Computed values

* GdInF6 in Fm-3m, no. 225: r2SCAN meta-GGA electrons per atom (filled shells, In 5p) 0.5, band centre from the valence band top (filled shells, In 5p) -2.72 eV, electrons per atom (filled shells, F 2p) 5.6, band centre from the valence band top (filled shells, F 2p) -1.53 eV
* In2Sn2Se5 in C2/m, no. 12: r2SCAN+rVV10 electrons per atom (filled shells, Se 4p) 4.5, band centre from the valence band top (filled shells, Se 4p) -3.30 eV
* GaSnSe2 in I4/mcm, no. 140: r2SCAN+rVV10 electrons per atom (filled shells, Ga 4s) 1.1, band centre from the Fermi level (filled shells, Ga 4s) -8.63 eV, electrons per atom (filled shells, Ga 4p) 1.7, electrons per atom (filled shells, Sn 5s) 1.8, band centre from the Fermi level (filled shells, Sn 5s) -7.11 eV, electrons per atom (filled shells, Sn 5p) 2.0
* SrIrZnSn2 in P4/nmm, no. 129: r2SCAN meta-GGA electrons per atom (filled shells, Ir 5d) 8.3, band centre from the Fermi level (filled shells, Ir 5d) -2.44 eV, electrons per atom (filled shells, Zn 3d) 10, band centre from the Fermi level (filled shells, Zn 3d) -7.52 eV, electrons per atom (filled shells, Sn 5s) 1.5, band centre from the Fermi level (filled shells, Sn 5s) -7.70 eV
* La6Pt5Au in C2/m, no. 12: r2SCAN meta-GGA electrons per atom (filled shells, La 5d) 2.0, band centre from the Fermi level (filled shells, La 5d) -2.83 eV, electrons per atom (filled shells, La 4f) 0.2, band centre from the Fermi level (filled shells, La 4f) -2.58 eV, electrons per atom (filled shells, Pt 5d) 9.0, band centre from the Fermi level (filled shells, Pt 5d) -3.47 eV
* Y10RuIn3 in P6_3/mmc, no. 194: r2SCAN meta-GGA electrons per atom (filled shells, In 5p) 2.5, band centre from the Fermi level (filled shells, In 5p) -1.91 eV
* Ir2PtZn8 in Cmmm: r2SCAN meta-GGA electrons per atom (filled shells, Ir 5d) 8.6, band centre from the Fermi level (filled shells, Ir 5d) -2.87 eV, electrons per atom (filled shells, Pt 5d) 9.4, band centre from the Fermi level (filled shells, Pt 5d) -3.57 eV, electrons per atom (filled shells, Zn 3d) 10, band centre from the Fermi level (filled shells, Zn 3d) -7.48 eV
* Y2AgGe2 in P4/mbm, no. 127: r2SCAN meta-GGA electrons per atom (filled shells, Y 4d) 2.1, band centre from the Fermi level (filled shells, Y 4d) -2.22 eV, electrons per atom (filled shells, Ag 4d) 9.7, band centre from the Fermi level (filled shells, Ag 4d) -4.94 eV, electrons per atom (filled shells, Ge 4s) 1.4, band centre from the Fermi level (filled shells, Ge 4s) -8.74 eV
* Ti3PdO in Cmcm, no. 63: r2SCAN meta-GGA electrons per atom (filled shells, Ti 3d) 2.8, band centre from the Fermi level (filled shells, Ti 3d) -1.90 eV, electrons per atom (filled shells, Pd 4d) 9.1, band centre from the Fermi level (filled shells, Pd 4d) -4.13 eV, electrons per atom (filled shells, O 2p) 4.9, band centre from the Fermi level (filled shells, O 2p) -7.74 eV
* Ti6MnGa2 in P-62m: r2SCAN meta-GGA electrons per atom (filled shells, Ti 3d) 2.9, band centre from the Fermi level (filled shells, Ti 3d) -1.32 eV, electrons per atom (filled shells, Mn 3d) 5.8, band centre from the Fermi level (filled shells, Mn 3d) -2.33 eV, electrons per atom (filled shells, Ga 4s) 1.2, band centre from the Fermi level (filled shells, Ga 4s) -6.51 eV
* Cs3GdV2O8 in P-3m1, no. 164: r2SCAN meta-GGA electrons per atom (filled shells, V 3d) 3.0, band centre from the valence band top (filled shells, V 3d) -2.67 eV, electrons per atom (filled shells, O 2p) 4.9, band centre from the valence band top (filled shells, O 2p) -1.60 eV
* Rb2GeCl2F4 in C2/m: r2SCAN meta-GGA electrons per atom (filled shells, Cl 3p) 5.5, band centre from the valence band top (filled shells, Cl 3p) -0.69 eV, electrons per atom (filled shells, F 2p) 5.6, band centre from the valence band top (filled shells, F 2p) -2.53 eV
* Ca2B5O9Cl·H2O in Cc: r2SCAN meta-GGA electrons per atom (filled shells, Cl 3p) 5.7, band centre from the valence band top (filled shells, Cl 3p) -1.49 eV
* K3VMo3O13·2H2O in C2/m, no. 12: r2SCAN meta-GGA electrons per atom (filled shells, O 2p) 4.8, band centre from the valence band top (filled shells, O 2p) -2.14 eV, electrons per atom (filled shells, H 1s) 0.3, band centre from the valence band top (filled shells, H 1s) -6.28 eV
* CaV2O4 in P2_1/c, no. 14: r2SCAN+U electrons per atom (filled shells, V 3d) 3.1, band centre from the valence band top (filled shells, V 3d) -2.32 eV, electrons per atom (filled shells, O 2p) 5.1, band centre from the valence band top (filled shells, O 2p) -4.23 eV
* SrGeSeO6 in P-31c: r2SCAN meta-GGA electrons per atom (filled shells, O 2p) 5.0, band centre from the valence band top (filled shells, O 2p) -2.11 eV
* PbNi2GeO6 in R3, no. 146: r2SCAN+U electrons per atom (filled shells, Ge 4s) 0.6, band centre from the valence band top (filled shells, Ge 4s) -7.78 eV, electrons per atom (filled shells, Ge 4p) 0.9, band centre from the valence band top (filled shells, Ge 4p) -4.81 eV, electrons per atom (filled shells, O 2p) 5.0, band centre from the valence band top (filled shells, O 2p) -3.06 eV
* YNi4Si in Cmmm: r2SCAN meta-GGA electrons per atom (filled shells, Y 4d) 2.2, band centre from the Fermi level (filled shells, Y 4d) -2.90 eV, electrons per atom (filled shells, Ni 3d) 8.9, band centre from the Fermi level (filled shells, Ni 3d) -2.05 eV, electrons per atom (filled shells, Si 3p) 3.2, band centre from the Fermi level (filled shells, Si 3p) -4.39 eV
* Ho2Be2SiO7 in P-421m: r2SCAN meta-GGA electrons per atom (filled shells, Ho 5d) 1.1, band centre from the valence band top (filled shells, Ho 5d) -2.32 eV, electrons per atom (filled shells, Si 3p) 0.9, band centre from the valence band top (filled shells, Si 3p) -4.43 eV, electrons per atom (filled shells, O 2p) 5.0, band centre from the valence band top (filled shells, O 2p) -2.20 eV
* monoclinic La2SiO5: r2SCAN meta-GGA electrons per atom (filled shells, La 5d) 1.1, band centre from the valence band top (filled shells, La 5d) -2.11 eV, electrons per atom (filled shells, La 4f) 0.2, band centre from the valence band top (filled shells, La 4f) -1.06 eV, electrons per atom (filled shells, Si 3p) 0.8, band centre from the valence band top (filled shells, Si 3p) -3.63 eV
* HgCdNiF6 in P-31c, no. 163: r2SCAN+U electrons per atom (filled shells, Hg 5d) 9.9, band centre from the valence band top (filled shells, Hg 5d) -3.85 eV, electrons per atom (filled shells, Cd 4d) 10, band centre from the valence band top (filled shells, Cd 4d) -5.49 eV, electrons per atom (filled shells, Ni 3d) 8.1, band centre from the valence band top (filled shells, Ni 3d) -1.44 eV
* YSF in R-3m, no. 166: r2SCAN meta-GGA electrons per atom (filled shells, Y 4d) 1.4, band centre from the valence band top (filled shells, Y 4d) -3.52 eV, electrons per atom (filled shells, S 3p) 4.8, band centre from the valence band top (filled shells, S 3p) -1.56 eV, electrons per atom (filled shells, F 2p) 5.6, band centre from the valence band top (filled shells, F 2p) -4.83 eV
* Zr3Ni2RhGa3 in P-62m: r2SCAN meta-GGA electrons per atom (filled shells, Ga 4s) 1.1, band centre from the Fermi level (filled shells, Ga 4s) -6.99 eV, electrons per atom (filled shells, Ga 4p) 2.4, band centre from the Fermi level (filled shells, Ga 4p) -2.80 eV
* CsPbVS4 in P2_1/m, no. 11: r2SCAN+rVV10 electrons per atom (filled shells, Cs 5p) 6.0, band centre from the valence band top (filled shells, Cs 5p) -7.31 eV, electrons per atom (filled shells, Pb 6s) 1.9, band centre from the valence band top (filled shells, Pb 6s) -6.37 eV, electrons per atom (filled shells, Pb 6p) 1.4, electrons per atom (filled shells, V 3d) 3.7
* Tl3AlS3 in P21/c: r2SCAN+rVV10 electrons per atom (filled shells, Tl 6s) 1.8, band centre from the valence band top (filled shells, Tl 6s) -4.26 eV, electrons per atom (filled shells, Tl 6p) 1.0, electrons per atom (filled shells, Al 3p) 1.7, electrons per atom (filled shells, S 3p) 4.7, band centre from the valence band top (filled shells, S 3p) -2.13 eV
* Ba3Pt2Bi4 in C2/m, no. 12: r2SCAN+rVV10 electrons per atom (filled shells, Bi 6p) 3.9, band centre from the Fermi level (filled shells, Bi 6p) -2.64 eV
* LiAlCl4 in P21/c: r2SCAN meta-GGA electrons per atom (filled shells, Al 3p) 1.5, electrons per atom (filled shells, Cl 3p) 5.5, band centre from the valence band top (filled shells, Cl 3p) -1.25 eV
* Y2NiGe6 in Cmmm, no. 65: r2SCAN meta-GGA electrons per atom (filled shells, Ge 4p) 2.7, band centre from the Fermi level (filled shells, Ge 4p) -3.33 eV
* Rb2BeH4 in Pnma, no. 62: r2SCAN meta-GGA electrons per atom (filled shells, Rb 4p) 6.0, band centre from the valence band top (filled shells, Rb 4p) -9.50 eV, electrons per atom (filled shells, H 1s) 1.2, band centre from the valence band top (filled shells, H 1s) -0.95 eV
* Ba2Mg4In3Al in P-4m2: r2SCAN meta-GGA electrons per atom (filled shells, Ba 5p) 6.0, band centre from the Fermi level (filled shells, Ba 5p) -13.69 eV, electrons per atom (filled shells, In 5s) 1.6, band centre from the Fermi level (filled shells, In 5s) -5.30 eV, electrons per atom (filled shells, In 5p) 3.3, band centre from the Fermi level (filled shells, In 5p) -1.41 eV
* Fr2YCuBr6 in Fm-3m, no. 225: r2SCAN+rVV10 electrons per atom (filled shells, Y 4d) 1.7, electrons per atom (filled shells, Cu 3d) 9.9, band centre from the valence band top (filled shells, Cu 3d) -0.50 eV, electrons per atom (filled shells, Br 4p) 5.5, band centre from the valence band top (filled shells, Br 4p) -3.06 eV
* Rb2Ag2USe4 in C2/m, no. 12: r2SCAN+rVV10 electrons per atom (filled shells, Rb 4p) 6.0, band centre from the valence band top (filled shells, Rb 4p) -11.50 eV, electrons per atom (filled shells, Ag 4d) 9.8, band centre from the valence band top (filled shells, Ag 4d) -4.22 eV, electrons per atom (filled shells, U 6d) 2.4, electrons per atom (filled shells, U 5f) 2.9